SOGGA gives a (001)-oriented film of TiPdP (~11 Å thick, indexed on the ordered crystal's axes) a D(E) averaged from about 0.2 eV below to about 0.2 eV above E_F of 0.920 states/eV per atom.
r²SCAN predicts that a neutral Cu vacancy defect in orthorhombic Ba₂CuSn₃ in Fmmm (supercell of 24 atoms) has a D(E) averaged from about 0.4 eV below to about 0.4 eV above E_F of 0.435 states/eV per atom.
WC predicts that hexagonal YCo₃Ga₂ in P6/mmm has a D(E) averaged from about 0.4 eV below to about 0.4 eV above E_F of 0.998 states/eV per atom, a spin polarisation near the Fermi level of -42.09 % and a highest spin magnetic moment among all atomic sites of 1.224 Bohr magnetons.
HSE03 gives orthorhombic Mg₅In(100) surface in Amm2 (slab thickness = 4.8 Å) a work function Φ of 3.71 eV.
r²SCAN gives P at the N position (site 1 of 4) in monoclinic Hf₃N₂O₃ in Cm (sublattice concentration 1/8) (remark: doubtful: two programs disagree under PBEsol) an energy of substitution of 4.23 eV.
HSE06 gives a sheet of Bi2Sb2S3Se3 (remark: doubtful) a valence band maximum below the vacuum level of 5.88 eV.
OFR2 gives tetragonal NaTlO₂(101) surface in I4₁/amd (slab thickness = 12.8 Å) a calculated bandgap of 1.08 eV.
PBEsol gives tetragonal BeCN₂(110) surface in I4̄2d (slab thickness = 8.1 Å) a surface formation energy of 0.31 J/m2.
rMS-RPBEl gives monoclinic MgLa₂Co₂(100) surface in C2/m (slab thickness = 8.7 Å) (remark: doubtful: it includes the strain energy of another functional's geometry) a surface formation energy of 0.85 J/m2.
PBEsol predicts that monoclinic CsAuClF₂(010) surface in C2/m (slab thickness = 9.8 Å) has a calculated smallest valence-to-conduction band gap at the same k-point of 1.065 eV.
PBEsol gives AlIn3AsSb3 in Cm a longitudinal acoustic velocity (polycrystalline average) of 3.849 km/s, a S-wave velocity of the polycrystalline material of 2.098 km/s and a Debye temperature from elastic constants of 220.6 K.
HSE03 predicts that MgCd4Se2Te3 in R3m has a calculated smallest valence-to-conduction band gap at the same k-point of 1.037 eV and a m_h* (harmonic average over directions) of 0.313 m₀.
HSE06 gives a neutral Hf antisite on the Ti site in trigonal HfTi₂MoN₄ in P3̄m1 (supercell of 32 atoms) a D(E) averaged from about 0.4 eV below to about 0.4 eV above E_F of 0.320 states/eV per atom.
LAK predicts that monoclinic BaN₃Cl in P2₁/m has an electron effective mass m* of 0.98 m₀.
HSE12 predicts that tetragonal TiNi₂Cu(110) surface in P4/mmm (slab thickness = 4.3 Å) has a work function Φ of 4.33 eV.
PBEsol gives monoclinic Li₂TaO₃(010) surface in C2/m (slab thickness = 13.2 Å) a surface formation energy of 1.86 J/m2.